Crystal & Symmetry & Functional & Result \\
\hline
W3MoB4 & Imm2 & r2SCAN meta-GGA & closest B–B contact distance 1.88 Å; minimum tungsten–boron bond distance d$_{min}$ 2.31 Å; minimum molybdenum–boron bond distance d$_{min}$ 2.32 Å \\
PdPtCl6 & C2/m & r²SCAN+rVV10 & minimum palladium–chlorine bond distance d$_{min}$ 2.33 Å; minimum platinum–chlorine bond distance d$_{min}$ 2.34 Å \\
Lu$_{5}$Sn$_{3}$O & P6$_{3}$/mcm & r2SCAN meta-GGA & minimum lutetium–oxygen bond distance d$_{min}$ 2.49 Å; minimum lutetium–tin bond distance d$_{min}$ 2.99 Å \\
TaSe$_{2}$I$_{2}$ & C2/m & r²SCAN+rVV10 & closest Se–Se contact distance 2.30 Å; minimum tantalum–selenium bond distance d$_{min}$ 2.61 Å; minimum tantalum–iodine bond distance d$_{min}$ 2.97 Å \\
monoclinic Na2Ga2TeSe3 & C2, monoclinic & r²SCAN+rVV10 & minimum gallium–selenium bond distance d$_{min}$ 2.40 Å; minimum gallium–tellurium bond distance d$_{min}$ 2.61 Å; minimum sodium–selenium bond distance d$_{min}$ 2.87 Å \\
Rb$_{3}$BiNp$_{2}$Se$_{6}$ & C2/m & r²SCAN+rVV10 & minimum neptunium–selenium bond distance d$_{min}$ 2.95 Å; minimum bismuth–selenium bond distance d$_{min}$ 2.97 Å; minimum rubidium–selenium bond distance d$_{min}$ 3.42 Å \\
AuGa & I4/mcm & r2SCAN meta-GGA & minimum gold–gallium bond distance d$_{min}$ 2.54 Å \\
CsBaSb & P6$_{3}$/mmc & r²SCAN+rVV10 & minimum barium–antimony bond distance d$_{min}$ 3.56 Å; closest Cs–Cs contact distance 3.76 Å \\
MnRuSi$_{2}$ & P4/mmm & r2SCAN meta-GGA & minimum manganese–silicon bond distance d$_{min}$ 2.41 Å; minimum ruthenium–silicon bond distance d$_{min}$ 2.52 Å \\
CsCuCrF$_{6}$ & Imma & r²SCAN+U & minimum chromium–fluorine bond distance d$_{min}$ 1.90 Å; minimum copper–fluorine bond distance d$_{min}$ 1.90 Å; minimum cesium–fluorine bond distance d$_{min}$ 3.08 Å \\
HoCuAl & P$\bar{6}$2m & r2SCAN meta-GGA & minimum copper–aluminum bond distance d$_{min}$ 2.57 Å; minimum holmium–copper bond distance d$_{min}$ 2.89 Å \\
Cu$_{2}$AuGaSe$_{4}$ & I$\bar{4}$2m & r2SCAN meta-GGA & minimum copper–selenium bond distance d$_{min}$ 2.38 Å; minimum gallium–selenium bond distance d$_{min}$ 2.42 Å; minimum gold–selenium bond distance d$_{min}$ 2.55 Å \\
Bi(SeO$_{3}$)Cl & P2$_{1}$2$_{1}$2$_{1}$ & r2SCAN meta-GGA & minimum selenium–oxygen bond distance d$_{min}$ 1.71 Å; minimum bismuth–oxygen bond distance d$_{min}$ 2.18 Å; minimum bismuth–chlorine bond distance d$_{min}$ 2.72 Å \\
CsLiY2O4 & Cmcm & r2SCAN meta-GGA & minimum lithium–oxygen bond distance d$_{min}$ 1.95 Å; minimum yttrium–oxygen bond distance d$_{min}$ 2.23 Å; minimum cesium–oxygen bond distance d$_{min}$ 3.03 Å \\
Ti4OTe9I4 & C2/c & r²SCAN+rVV10 & minimum titanium–oxygen bond distance d$_{min}$ 2.05 Å; closest Te–Te contact distance 2.72 Å; minimum titanium–iodine bond distance d$_{min}$ 2.73 Å; minimum titanium–tellurium bond distance d$_{min}$ 2.77 Å \\
Ag3PaF8 & I4/mmm & r2SCAN meta-GGA & minimum protactinium–fluorine bond distance d$_{min}$ 2.22 Å; minimum silver–fluorine bond distance d$_{min}$ 2.54 Å \\
La$_{3}$N$_{2}$Se & Cmcm & r2SCAN meta-GGA & minimum lanthanum–nitrogen bond distance d$_{min}$ 2.26 Å; minimum lanthanum–selenium bond distance d$_{min}$ 3.20 Å \\
HfNb2Si2 & P4/mbm & r2SCAN meta-GGA & closest Si–Si contact distance 2.42 Å; minimum niobium–silicon bond distance d$_{min}$ 2.64 Å; minimum hafnium–silicon bond distance d$_{min}$ 2.71 Å \\
CsBiCdI$_{6}$ & P312 & r²SCAN+rVV10 & minimum cadmium–iodine bond distance d$_{min}$ 2.99 Å; minimum bismuth–iodine bond distance d$_{min}$ 3.08 Å; minimum cesium–iodine bond distance d$_{min}$ 3.77 Å \\
YAu$_{2}$Zn & Fm$\bar{3}$m & r2SCAN meta-GGA & minimum gold–zinc bond distance d$_{min}$ 2.94 Å; minimum yttrium–gold bond distance d$_{min}$ 2.94 Å \\
BaSr$_{2}$Al$_{4}$ & Immm & r2SCAN meta-GGA & closest Al–Al contact distance 2.64 Å; minimum strontium–aluminum bond distance d$_{min}$ 3.45 Å; minimum barium–aluminum bond distance d$_{min}$ 3.67 Å \\
RbInNpCl6 & P42nm & r²SCAN+U & minimum neptunium–chlorine bond distance d$_{min}$ 2.62 Å; minimum indium–chlorine bond distance d$_{min}$ 3.10 Å; minimum rubidium–chlorine bond distance d$_{min}$ 3.24 Å \\
Rb$_{3}$RhF$_{6}$ & C2/m & r2SCAN meta-GGA & minimum rhodium–fluorine bond distance d$_{min}$ 1.99 Å; minimum rubidium–fluorine bond distance d$_{min}$ 2.66 Å \\
potassium ruthenate & Pnma & r2SCAN meta-GGA & minimum ruthenium–oxygen bond distance d$_{min}$ 1.76 Å; minimum potassium–oxygen bond distance d$_{min}$ 2.59 Å \\
potassium tetrafluoroferrate(III) & Pnma & r²SCAN+U & minimum iron–fluorine bond distance d$_{min}$ 1.88 Å; minimum potassium–fluorine bond distance d$_{min}$ 2.64 Å \\
DyErGeCl2 & P3m1 & r²SCAN+rVV10 & minimum erbium–chlorine bond distance d$_{min}$ 2.78 Å; minimum dysprosium–chlorine bond distance d$_{min}$ 2.80 Å; minimum erbium–germanium bond distance d$_{min}$ 2.81 Å \\
CoI$_{2}$F$_{2}$ & Cmmm & r²SCAN+U+rVV10 & minimum cobalt–fluorine bond distance d$_{min}$ 1.76 Å; minimum cobalt–iodine bond distance d$_{min}$ 2.87 Å \\
C$_{12}$H$_{22}$CdN$_{4}$O$_{14}$ & P$\bar{1}$ & r²SCAN+rVV10 & minimum hydrogen–oxygen bond distance d$_{min}$ 0.97 Å; minimum nitrogen–hydrogen bond distance d$_{min}$ 1.04 Å; minimum hydrogen–carbon bond distance d$_{min}$ 1.09 Å; minimum carbon–oxygen bond distance d$_{min}$ 1.23 Å; minimum nitrogen–carbon bond distance d$_{min}$ 1.33 Å; minimum cadmium–oxygen bond distance d$_{min}$ 2.29 Å \\
Cs$_{3}$Sc$_{3}$TiS$_{8}$ & R$\bar{3}$m & r²SCAN+rVV10 & minimum titanium–sulfur bond distance d$_{min}$ 2.48 Å; minimum scandium–sulfur bond distance d$_{min}$ 2.57 Å; minimum cesium–sulfur bond distance d$_{min}$ 3.40 Å \\
MnCo5 & P4/mmm & r2SCAN meta-GGA & closest Co–Co contact distance 2.42 Å; minimum manganese–cobalt bond distance d$_{min}$ 2.51 Å \\
TiV$_{4}$Si$_{3}$ & I4/mcm & r2SCAN meta-GGA & closest Si–Si contact distance 2.35 Å; closest Ti–Ti contact distance 2.35 Å; minimum vanadium–silicon bond distance d$_{min}$ 2.50 Å \\
copper dialuminide & Pnma & r2SCAN meta-GGA & minimum copper–aluminum bond distance d$_{min}$ 2.40 Å \\